First-principles data

Crystal, Space group, Functional, Electron effective mass along a direction 14° from [10−1] [m_e], Effective mass of electrons in the plane perpendicular to that direction [m_e]
Mg4MnO5, C2/m, r²SCAN+U, 0.36, 0.37